compound & symmetry & system & functional & quadrupole coupling constant CQ(²⁷Al) [MHz] & EFG asymmetry parameter η & atomic spin population (Voronoi partitioning) [electrons] & Ns↑ − Ns↓ in the atom's PAW sphere [electrons] & local p-channel spin population (PAW-sphere projection) [electrons] & atomic d spin population ρd (PAW sphere) [electrons] \\
\hline
wurtzite aluminum nitride & #186 & (Ti_Al–Mg_Al) defect complex, charge +1, spin 1/2, about Cs symmetry, nucleus: Al with 4 N at 1.87 to 1.91 Å, 1.91 Å from the atom with the most spin & HSE06 & 5.71 & 0.23 & -0.002 & -0.003 & -0.004 & 0.004 \\